First-principles data

thermal ALD of Ni2Si on Ni-terminated δ-Ni2Si(100) (axes b < a < c) from Ni(iPr-dad)2, then SiH3CH3 (doses: 10 Pa for 2 s then 100 Pa for 10 s, with 5 s purges, iPr-dad: 1,4-diisopropyl-1,4-diazabutadiene) was studied in a mean-field microkinetic model on r2SCAN+rVV10//rev-vdW-DF2 (worse than guessing on published processes) (remark: this model missed its lab check; growth from the precursor alone may be false; the model has no sink for the precursor's carbon, so any that stays limits growth; saturation is unsure, as dense layers rebuild the surface; self-limited growth, off the film's composition, with solid C favoured; growth that counts as self-limited may still rise with the dose), where its net growth per cycle of nickel at a deposition temperature of 400 °C equals 3.2 atoms/nm² and its net growth per cycle of silicon at a deposition temperature of 400 °C equals 6.4 atoms/nm².